First-principles data

## hexagonal Pd4PbSb3 [P-6m2], slab: large
RPBE results
DFT-RPBE OH adsorption energy: 0.39 eV
DFT-RPBE OOH adsorption energy: 3.78 eV
OH adsorption energy minus OOH adsorption energy using the RPBE functional: -3.39 eV

## CuGeAsS [R3m]
HSE06 results
calculated lowest direct bandgap: 0.45 eV
calculated energy gap including spin-orbit interaction: 0.45 eV